Formula, Symmetry, System, Theory, Remark, Energy of formation [eV]
MnCoAl12, Amm2, "neutral Al vacancy (next to 10 Al and 1 Co), 28-atom cell, from the pure elements", optB88-vdW, doubtful: it includes the strain energy of another functional's geometry, -0.11
MgHfO3, R-3, "neutral Mg-on-Hf antisite, 70-atom cell, from the pure elements", PBEsol, -, 7.70